Calculations on the gas-phase reaction PdCp2 → PdCp + Cp with PBE0-D3(BJ) (remark: a ground state's spin is unsure) yield a d(Pd-C) to the leaving ligand in the reactant of 2.363 Å, a total Wiberg-Mayer bond index to the leaving ligand of 0.91, a q_Bader(leaving ligand) in the reactant of -0.25 e and a bond snapping energy (electronic, unrelaxed fragments) of 289 kJ mol⁻¹.